DFT results

| compound | symmetry | theory | maximum local magnetic moment [Bohr magnetons] | saturation magnetisation μ_0M_s [T] |
|---|---|---|---|---|
| Ag6VF12 | P-1 | r2SCANh | 0.78 | 0.00 |